crystal  system  theory  remark  zinc-67 quadrupolar coupling C_Q [MHz]  ηQ
amorphous indium zinc oxide with an atomic In:Zn ratio of 1:5  Zn atom (with a share of the trapped electrons; neighbours O at 1.94, 1.98 and 1.99 Å; nearest metal In at 2.72 Å; 2.77 Å from the defect) at interstitial H (charge -1; as a hydroxyl; nearest metals Zn at 2.4 Å, Zn at 2.4 Å, Zn at 2.6 Å, Zn at 2.8 Å and In at 2.9 Å)  HSE06 on r²SCAN geometries  such values missed their lab check; a learned potential made the glass; it may ionize in a larger cell; metals trap two of the electrons, and in HSE06 such forms are almost never as stable as charge +1  -12.5  0.69